Simulation summary

Q: What does MS-PBEl give for V_O⁰ in GaZr₃O (space group Cmcm, #63) (calculated in a cell of 30 atoms)?
A: The mean density of states in a window of roughly ±0.4 eV centred on E_F is 0.654 states/eV per atom.

In experiments on undoped AlSb (sphalerite, F-43m), the band gap is 1.6 eV (298 K).
Task: estimate the DD-RSH-CAM result for vanadium replacing Al in zinc blende aluminum antimonide (on 1 of 16 sublattice sites).
Answer: computed largest energy gap near the Fermi level 1.460 eV, computed E_LUMO − E_HOMO 1.460 eV, total spin magnetic moment of the cell 2 Bohr magnetons and largest local spin magnetic moment μ_spin 2.321 Bohr magnetons